Simulation summary

DFT-PBEsol gives the neutral Al vacancy (site 2 of 2) in Ga₆Al₂P₅Sb₃ in R3m, #160 (48 atoms per supercell, pure elements as reference) a formation enthalpy of 1.28 eV.